Q: What does harmonic transition-state theory on optB88-vdW//rev-vdW-DF2 give for PH₃* dissociation to PH₂* + H* at the (110) surface of molybdenum (remark: the same calculation in rev-vdW-DF2 missed its lab check on barriers; no saddle, as the path falls straight to the products; a reactant or product has no intact minimum; further bonds break past the saddle)?
A: The common logarithm of the rate constant of the back reaction in s⁻¹ per site, at 300 °C and unit coverages is 3.9.